compound & space group & system & method & electronic density of states near the Fermi level (within about 0.4 eV) [states/eV per atom] & near-EF spin polarization [%] & maximum local spin moment [μ_B] \\
\hline
L10 CoPt & P4/mmm & Sb substituting for Co, 1 in 16 & PBEsol & 1.129 & -58.14 & 1.896 \\